CoNiCuSn (No. 38), (1,1) superlattice
functional: DFT (PBEsol)
theoretical E_gap: 0.00 eV

Cu₅Au₅Sn₂ (No. 3), (1,1) superlattice
functional: HSE06 hybrid DFT
average volume per atom: 16.1 Å³/atom

SrCaPd₂Ga (No. 3), (2,2) superlattice
functional: DFT (PBEsol)
electronic density of states near the Fermi level (within about 0.4 eV): 0.473 states/eV per atom

Ni₂Zn₂Ge (No. 164)
functional: MACE-MPA-0 (machine-learned potential)
B_0: 120 GPa

Sc2Ir4SnGe (P4/mmm), 1 + 1 superlattice
functional: DFT (PBEsol)
electronic density of states near the Fermi level (within about 0.4 eV): 0.255 states/eV per atom
arithmetic mean of the Voigt and Reuss shear moduli: 94.44 GPa
Young's modulus (Voigt–Reuss–Hill average): 246.5 GPa
Poisson's ratio ν_H in the Hill approximation: 0.305
polycrystalline longitudinal sound velocity: 4.909 km s⁻¹
S-wave velocity of the polycrystalline material: 2.599 km s⁻¹

CoSnPb (No. 127), (1,1) superlattice
functional: HISS
electronic density of states near the Fermi level (within about 0.4 eV): 0.382 states/eV per atom

TaRu (No. 129)
functional: r2SCAN meta-GGA
E_f: -0.21 eV per atom

CsRbZn2Sb2 (P-3m1)
functional: HSE06 hybrid DFT
theoretical E_gap: 1.18 eV

Li3AgH4S4 (P2)
functional: HSE06 hybrid DFT
E_f: -0.68 eV per atom

PdPtNi₂Ge₂ (No. 11), (2,2) superlattice
functional: r2SCAN meta-GGA
avg. distance from Pd to its 13 NNs: 2.840 angstrom
avg. distance from Pt to its 13 NNs: 2.844 angstrom

Ag₂ScInS₄ (No. 82), (1,1) superlattice
functional: HLE17
hole effective mass (harmonic mean over directions): 2.442 m₀

MoRh (P4/mmm)
functional: PBEsol+DMFT
maximum PM-phase persistent d-shell moment: 0.098 Bohr magnetons
highest instantaneous on-site magnetic moment of the d electrons: 1.776 Bohr magnetons
mass enhancement m*/m: 1.135

GaSe, isolated sheet, 2L, parallel orientation, Se eclipsing Se
functional: r²SCAN+D3(BJ)
EA: 3.73 eV

Rh₂PtTi₄ (No. 166)
functional: PET-OMat-S (machine-learned potential)
B_0: 158 GPa

RuSi₂ (No. 123)
functional: RPA@r²SCAN
E_f: -0.35 eV per atom
experiment: RuSi2 (phase not stated): formation enthalpy = -16 kcal/mol (298 K)

Nb3TaTiMo2 (R-3m), 2 + 2 superlattice
functional: DFT-LDA
remark: doubtful: it includes the strain energy of another functional's geometry
E_f: -0.07 eV per atom

ordered Cd₀.₅Hg₀.₅S (No. 129), (4,4) superlattice
functional: CHGNet 0.3.0 (machine-learned potential)
remark: doubtful: it relaxed to a cell whose proportions differ from the given one's by over 8%
average volume per atom: 22.3 Å³/atom

Cr₂Co₂SiGe (No. 187), (1,1) superlattice
functional: DFT (PBEsol)
average volume per atom: 11.4 Å³/atom

V₆PdPt (No. 200), (1,1) superlattice
functional: DFT (PBEsol)
average volume per atom: 13.4 Å³/atom

GdYRu₂Pd₂ (No. 44), (1,1) superlattice
functional: PET-OMat-S (machine-learned potential)
Θ_D (elastic): 289.4 K

RbZnP (No. 194)
functional: DFT (PBEsol)
C33: 56.50 GPa
C44: 17.10 GPa
Poisson's ratio ν_H in the Hill approximation: 0.218
polycrystalline longitudinal sound velocity: 4.399 km s⁻¹
S-wave velocity of the polycrystalline material: 2.641 km s⁻¹
Θ_D (elastic): 295.6 K

SrCu₃Si (No. 129)
functional: r2SCAN meta-GGA
electronic density of states near the Fermi level (within about 0.4 eV): 0.420 states/eV per atom

BaCoRhP₂ (No. 119)
functional: r2SCAN meta-GGA
unit-cell edge length a: 3.831 angstrom
c-axis length: 12.77 angstrom
ρ: 6.401 g/cc
mean NN distance: 2.492 angstrom
avg. distance from P to its 4 NNs: 2.280 angstrom

RbCN (No. 160)
functional: HSE06+BSE
binding energy of the lowest zero-momentum exciton: 2.720 eV
photon energy of the first optically allowed exciton resonance: 4.582 eV
energy at which optical absorption first reaches 10 per micrometre: 4.489 eV
R at 589 nm: 5.995 %
refractive index at a wavelength of 589 nm: 1.649